Simulation summary

At the r²SCAN level, NbVB4 (space group Pmmm) (1 + 1 superlattice) shows a mean distance from V to its 12 nearest neighbours of 2.360 Å.